Calculated properties

Task: estimate the the Boltzmann equation for a metal (on r2SCAN's electron-phonon coupling, with PBEsol's spin-orbit correction) result for hexagonal Ir3Zn in P63/mmc (spin-orbit: if heavy).
Answer: phonon-limited electrical resistivity at room temperature (r2SCAN, including any spin-orbit correction) 159.66 micro-ohm cm, ρ_ph(300 K) along the best-conducting direction (r2SCAN, SOC-corrected where applicable) 147.32 micro-ohm cm, r2SCAN electrical resistivity anisotropy ratio (max/min, including any SOC correction) 1.30, r2SCAN electron mean free path at room temperature, including any spin-orbit correction 1.0 nm, Drude transport lifetime τ_tr at room temperature 4.53 fs and ρ(300 K) for 8 nm × 8 nm wire (r2SCAN, SOC-corrected where applicable) 160.8 micro-ohm cm